Simulation summary

RPBE run on Ti2Ni3Si [P63/mmc], compare: mixture finished: RPBE band gap = 0.00 eV